Simulation summary

[PBEsol] ScAl3O6 (P1): density = 2.68 g/cm³